{"compound": "NbTeF2", "space_group": "P4/mmm, tetragonal", "method": "MACE-MPA-0 (machine-learned potential)", "atomic volume [Å³ per atom]": 22.9}
{"compound": "t-selenium", "method": "MACE-MPA-0+D3(BJ) (machine-learned potential)", "remark": "doubtful: it relaxed to a cell whose proportions differ from the given one's by over 8%; without LO-TO splitting", "maximum zone-center phonon frequency (no LO-TO splitting) [cm^-1]": 206, "measured": "highest zone-centre phonon = 237 cm⁻¹ (trigonal selenium, single crystal, A1, Raman)"}
{"compound": "thallium gallium diselenide", "space_group": "I222, orthorhombic", "system": "+3% uniaxial deformation along [010], cell otherwise fixed", "method": "HSE06@PBE", "computed minimum vertical band gap [eV]": 1.149}
{"compound": "tantala", "space_group": "Pmmn, orthorhombic", "method": "PBE", "computed band gap [eV]": 2.19, "measured": "Ta2O5 (phase not stated): band gap = 4.0 eV"}
{"compound": "ordered PtNi3Ge0.5Si3.5", "space_group": "Pm, monoclinic", "system": "pressurized to 15 GPa", "method": "RPBE", "N(E) within ~0.4 eV of EF [states/eV per atom]": 0.271}
{"compound": "Ga4Se3S", "space_group": "P3m1", "method": "LDA", "computed minimum vertical band gap [eV]": 0.889}
{"compound": "ordered K0.5Li0.5TaO3", "space_group": "R32, rhombohedral", "method": "PBEsol", "harmonic average of the effective mass of holes over crystal directions [m_0]": 2.115}
{"compound": "PtTaRu2 intermetallic", "space_group": "Fm-3m, cubic", "system": "keeping the TiTaRu2 lattice", "method": "PBE", "direction-averaged ρλ [10⁻¹⁶ Ω m²]": 7.674}
{"compound": "tungsten molybdenum oxide W2MoO9", "space_group": "Cmmm, orthorhombic", "method": "LDA", "remark": "doubtful: it includes the strain energy of another functional's geometry", "formation enthalpy [eV/atom]": -2.36}
{"compound": "titanium tin sulfide TiSnS4", "space_group": "P2/m, monoclinic", "method": "vdW-DF", "formation enthalpy [eV/atom]": -0.96}
{"compound": "gamma-germanium nitride", "method": "PBEsol", "CBM effective mass [m_0]": 0.39}
{"compound": "gallium germanide Ga3Ge", "space_group": "Pm-3m, cubic", "method": "LDA", "remark": "doubtful", "N(E) within ~0.2 eV of EF [states/eV per atom]": 0.345, "mean carrier speed at the Fermi energy [10⁵ m/s]": 11.85}